Calculated properties

The (100) surface of Rb<sub>5</sub>H<sub>3</sub>Cl<sub>2</sub> [C2/m] (12.5 Å slab) was studied in HSE03, where its conduction band minimum below the vacuum level equals 1.13 eV.

The (100) surface of SiS<sub>2</sub> (silicon(IV) sulfide) [Pna2<sub>1</sub>] (11.7 Å slab) was studied in optB88-vdW, where its conduction band minimum below the vacuum level equals 5.14 eV.

The (110) surface of Ba2CdAsBi [Cmc21] (9.1 Å film) was studied in PBEsol, where its conduction band minimum below the vacuum level equals 2.11 eV.

Within HSE06, a freestanding sheet of Mn<sub>2</sub>Ga<sub>2</sub>Se<sub>5</sub> [P-3m1] (2-layer) (remark: not the ground state; doubtful) is found to have a conduction band minimum below the vacuum level of 4.05 eV.

Within PBEsol, the (110) surface of CsVCl<sub>6</sub> [F-43m] (17.7 Å slab) is found to have a conduction band minimum below the vacuum level of 6.23 eV.

Within r2SCAN+D3(BJ), the (001) surface of α-silver vanadium trioxide (7.9 Å slab) is found to have a conduction band minimum below the vacuum level of 4.85 eV.

A freestanding sheet of AgGaP<sub>2</sub>S<sub>6</sub> [C2] (thickness 1 layer) was studied in LDA, where its conduction band minimum below the vacuum level equals 4.61 eV.

The (110) surface of Pb<sub>3</sub>Se<sub>2</sub>Te [P2/m] (11.4 Å slab) was studied in LDA, where its conduction band minimum below the vacuum level equals 4.24 eV.